First-principles data

Formula; Symmetry; Case; expt.; Theory; Remark; Result
SrPbSn2Cl8; P-1; -; -; r2SCAN+rVV10; -; "energy above the ground-state hull 66 meV/atom; E_coh per atom 3.52 eV atom⁻¹; crystal density 3.71 g/cm3; heat of formation with spin-orbit effects included -1.615 eV atom⁻¹"
orthorhombic ordered Ba0.25Sr0.25Ca0.5; Cmcm; -; -; r2SCAN meta-GGA; metallic, and in good metals electrons carry most of the heat; "K/G 1.64; compressional wave velocity 3.12 km s⁻¹; sound velocity v_T (shear mode) 1.81 km s⁻¹; average elastic wave velocity v_m 2.01 km s⁻¹; θ_D 160 K; κ_ph,min 0.27 W m⁻¹ K⁻¹"
half-Heusler TiPdSb; -; -; -; r2SCAN meta-GGA; -; "unscreened plasma frequency 1.26 eV; rms band velocity at the Fermi level 1.26 ×10⁵ m/s; λ × ρ_0 45.2 ×10⁻¹⁶ Ω m²"
tetragonal SrAg2In6; P4/mmm; -; -; r2SCAN meta-GGA; -; electronic density of states at the Fermi level N(E_F) 0.43 per eV per atom
orthorhombic Tl2CuMnS4; Fddd; -; -; r2SCAN meta-GGA; -; CBM effective mass 1.50 m_0
RaGdFe2O5; P4/mmm; -; -; r2SCAN+U; -; "average partial charge on radium by Bader partitioning 1.59 e; average partial charge on gadolinium by Bader partitioning 2.15 e; average partial charge on iron by Bader partitioning 1.59 e; average partial charge on oxygen by Bader partitioning -1.38 e"
monoclinic Fe3(PO4)4; P21/c; -; -; r2SCAN+U; -; "average partial charge on iron by Bader partitioning 2.07 e; average partial charge on phosphorus by Bader partitioning 3.89 e; average partial charge on oxygen by Bader partitioning -1.36 e"
orthorhombic Ti4VIr3; Pmmm; -; -; r2SCAN meta-GGA; -; "optical absorption per unit volume of a small spherical particle in water between 400 and 700 nm 11 μm²/μm³; optical absorption per unit volume of a small spherical particle in water between 700 and 1350 nm 3.3 μm²/μm³"
rhombohedral NaPb2InCl6; R3; -; -; r2SCAN+rVV10; -; cell volume per atom 29.0 Å³/atom
θ-TaN; P-6m2; -; TaN (ε, hexagonal B35): band gap = 0 eV (a metal, no gap); HSE06 hybrid DFT; -; computed bandgap 0.00 eV
CaGeBi; Cmcm; -; -; r2SCAN+rVV10; -; ρλ along the worst axis 31.5 ×10⁻¹⁶ Ω m²
orthorhombic Ag2CuBr2Cl; Cmc21; -; -; r2SCAN+rVV10; -; "m_h* along a 3.0 m_0; effective mass of holes in the c direction 3.7 m_0; hole effective mass along b 6.7 m_0"
Bi3TiNbO9; P21; -; Bi3TiNbO9 (Cmc21): band gap = 3.1 eV; HSE06 hybrid DFT; -; "computed direct band gap 4.08 eV; computed SOC-corrected band gap 3.55 eV; computed direct band gap with SOC 3.71 eV"
orthorhombic SrMg5Ir2; Immm; 193Ir Mössbauer spectroscopy; -; r2SCAN meta-GGA; -; chemical isomer shift of Ir relative to iridium metal 1.46 mm/s
orthorhombic Ca2Zn5Al; Cmcm; -; -; r2SCAN meta-GGA; -; "width of the hyperbolic region 0.00 eV; mean imaginary dielectric constant ε₂ due to interband transitions at wavelengths of 800 to 2500 nm 50"
orthorhombic YPt2Al; Pnma; -; -; r2SCAN meta-GGA; -; enthalpy of formation -1.24 eV atom⁻¹
La6MoO12; R-3; -; -; r2SCAN meta-GGA; -; "modulus of elasticity in shear 53.6 GPa; Young modulus 141 GPa; Poisson's ratio ν 0.32; crystal density 6.12 g/cm3; hydrostatic bulk modulus 130 GPa; universal elastic anisotropy (A_U) 0.05"
Ba2Mg(BO3)2; R-3m; -; -; r2SCAN meta-GGA; -; "elastic stiffness constant C11 229 GPa; elastic stiffness constant C12 111 GPa; elastic stiffness constant C13 45.9 GPa; elastic stiffness constant C33 111 GPa; elastic stiffness constant C44 13.7 GPa; elastic stiffness constant C14 20.9 GPa"
La5Sc4Ag4; I4/m; -; -; r2SCAN meta-GGA; -; "average partial charge on lanthanum by Bader partitioning 0.96 e; average partial charge on scandium by Bader partitioning 0.92 e; average partial charge on silver by Bader partitioning -2.05 e"
trigonal LiAgTc2O8; P-3m1; -; -; r2SCAN meta-GGA; -; "ab-plane effective electron mass 4.2 m_0; m_e* along c 5.1 m_0"
orthorhombic Ag2GaCrF8; Cmmm; -; -; r2SCAN+U shifted to the HSE06 gap; -; "a-axis refractive index at 589 nm 1.64; refractive index n along [010] at λ = 589 nm 1.55; refractive index along the c axis at 589 nm 1.61"
trigonal ordered HfTe1.5Se0.5; P-3m1; -; -; r2SCAN+rVV10; -; "ε_1 at 633 nm 4.1; imaginary part of the dielectric constant at a wavelength of 633 nm 13"
SrAuScSe3; P21/m; -; -; r2SCAN meta-GGA; -; "pressure coefficient of the band gap dE_g/dP -20.7 meV/GPa; computed dE_g/d ln V 1.06 eV; computed direct-gap volume deformation potential a_V 1.06 eV; hydrostatic bulk modulus 51.4 GPa"
Sc2PdZn; P4/mmm; -; -; r2SCAN meta-GGA; -; "average QTAIM atomic volume of Sc 11.5 Å3; average QTAIM atomic volume of Pd 26.8 Å3; average QTAIM atomic volume of Zn 22.6 Å3"